[HSE06] monoclinic HfO2 [P21/c], vacancy of O, on the O site with 4 Hf neighbours at a mean 2.20 Å, net spin 1 μB at charge +1 and 0 μB at charge 0, in a metastable form at charge +1: mass-weighted displacement ΔQ between the charge states (+1/0) = 2.93 amu^½ Å, largest displacement of an atom between the charge states (+1/0) = 0.10 Å